Simulation summary

At the r2SCAN+rVV10 level, HgPdP2O7 in C2/c shows a formation energy of -1.7 eV per atom.
According to DFT (r2SCAN), the (221) face of Sc2ZnGe2 in P4/mbm has a work function of 4.0 eV.
At the Boltzmann equation in r2SCAN+U, with Ra's mass set to 137.3 level, RaCr2O6 in Cmcm (temperature: 300, mass of: Ra, mass: 137.3) (remark: without scattering by spins) shows a mean lattice thermal conductivity at 300 K by the Boltzmann equation in r2SCAN+U, with one element's mass changed of 2.55 W/(m K), a lattice thermal conductivity in its best direction at 300 K by the Boltzmann equation in r2SCAN+U, with one element's mass changed of 4.65 W/(m K), a lattice thermal conductivity in its worst direction at 300 K by the Boltzmann equation in r2SCAN+U, with one element's mass changed of 1.36 W/(m K), a ratio of the best direction's lattice thermal conductivity to the worst's at 300 K by the Boltzmann equation in r2SCAN+U, with one element's mass changed of 3.41, a mean lattice thermal conductivity with one isotope of each element at 300 K by the Boltzmann equation in r2SCAN+U, with one element's mass changed of 2.58 W/(m K) and a lattice thermal conductivity along a at 300 K by the Boltzmann equation in r2SCAN+U, with one element's mass changed of 1.36 W/(m K).
According to DFT (r2SCAN), the (001) face of stannite-type Cu2HgGeS4 has a surface energy of 0.4 J/m².
According to Boltzmann equation in the hybrid HSE06, CaCu2O4 in I4_1/a (temperature: 300) has a mean lattice thermal conductivity at 300 K by the Boltzmann equation in HSE06 of 14.75 W/(m K), a lattice thermal conductivity in its worst direction at 300 K by the Boltzmann equation in HSE06 of 12.80 W/(m K), a ratio of the best direction's lattice thermal conductivity to the worst's at 300 K by the Boltzmann equation in HSE06 of 1.46, a mean width of the phonons, as a share of their frequency, at 300 K by the Boltzmann equation in HSE06 of 1.03 % and a share of the lattice thermal conductivity that is tunnelling between modes at 300 K by the Boltzmann equation in HSE06 of 2.40 %.
According to hybrid DFT (HSE06), Bi12RuO20 in I23 has a calculated band gap of 2.1 eV.
According to DFT (PBEsol), ScIrSi in Pnma has a resistivity at 300 K of 69 μΩ cm.
According to PBEsol, with independent particles, La2Ru2Si2C in C2/m (gap: HSE06) has a thickness for an optical density of 3 at 193 nm of 52 nm, a film's refractive index n at 193 nm of 1.75 and a film's extinction coefficient k at 193 nm of 2.07.
According to DFT (r2SCAN), the (100) face of Sc2GeSe in I4_1/amd has a surface energy of 0.7 J/m².
At the r2SCANh level, Cu2InBSe4 in I-4 shows a volume of 21 Å³ per atom.
At the DD-r2SCANH with spin-orbit coupling level, SrCd3O4 in Imm2 shows a calculated band gap of 2.1 eV.
According to DFT (r2SCAN), Ca3Ti2O7 in Cmcm has a volume of 12 Å³ per atom.